First-principles data

## β-quartz-type FePO4
HSE06 results
optical dielectric constant: 2.78
refractive index n: 1.67
optical birefringence: 0.025
optical reflectivity at photon energies below E_g: 0.063
electronic polarizability: 8.57 Å³ per formula unit
expt.: FePO4 (heterosite, Pnma): refractive index 1.89 (at 589 nm, middle principal value, natural mineral, may contain Mn)

## MgZrRhAl (F-43m)
HSE06 results
optical dielectric constant: 19.3
refractive index n: 4.40
optical birefringence: 0.000
optical reflectivity at photon energies below E_g: 0.396
electronic polarizability: 13.6 Å³ per formula unit

## CaFeV(P2O7)2 (P1)
r²SCAN+U and HSE06 results
optical dielectric constant: 2.90
vibrational part of the static dielectric constant: 5.27
refractive index n: 1.70
optical birefringence: 0.062
optical reflectivity at photon energies below E_g: 0.067
electronic polarizability: 24.3 Å³ per formula unit

## Ca5V3O13 (P63/m)
r²SCAN and HSE06 results
optical dielectric constant: 3.23
vibrational part of the static dielectric constant: 6.82
refractive index n: 1.80
optical birefringence: 0.028
optical reflectivity at photon energies below E_g: 0.081
electronic polarizability: 29.5 Å³ per formula unit